C<sub>4</sub>GePb<sub>5</sub> (R3m)
functional: rev-vdW-DF2
crystallographic density D<sub>x</sub>: 8.973 g/cm^3
average nearest-neighbour interatomic distance: 2.356 angstrom
cell length a: 3.863 angstrom
lattice constant c: 49.68 angstrom
mean first-shell distance ⟨R⟩ for the Pb site: 2.341 angstrom

Cr<sub>2</sub>In (I4/mmm)
functional: r2SCAN
crystallographic density D<sub>x</sub>: 8.451 g/cm^3
average nearest-neighbour interatomic distance: 2.523 angstrom
cell length a: 3.012 angstrom
lattice constant c: 9.476 angstrom
average distance from the In site to its 14 nearest neighbors: 2.883 angstrom

Ge<sub>2</sub>O<sub>3</sub>Sn (P4/mmm)
functional: r2SCAN
crystallographic density D<sub>x</sub>: 6.326 g/cm^3
average nearest-neighbour interatomic distance: 2.142 angstrom
cell length a: 3.014 angstrom
lattice constant c: 18.03 angstrom
average distance from the O site to its 6 nearest neighbors: 2.407 angstrom

Sn2AlTaO6 (P4/mmm)
functional: PBE
crystallographic density D<sub>x</sub>: 7.285 g/cm^3
average nearest-neighbour interatomic distance: 2.084 angstrom
cell length a: 3.963 angstrom
lattice constant c: 7.859 angstrom
average distance from the Al site to its 6 nearest neighbors: 1.961 angstrom